PBEsol predicts that O diffusion along the Σ5 (001) twist grain boundary in fcc Rh (remark: the same calculation in r2SCAN missed its lab check) has an O_i migration barrier, [310] direction of 1.24 eV and an O_i migration barrier, [-130] direction of 1.24 eV.

PBEsol predicts that O diffusion along the (11-21)[1-100] symmetric tilt grain boundary in hcp Ru (remark: the same calculation in r2SCAN missed its lab check) has an O_i migration barrier, [1-100] direction of 0.95 eV and an O_i migration barrier, [11-2-6] direction of 0.95 eV.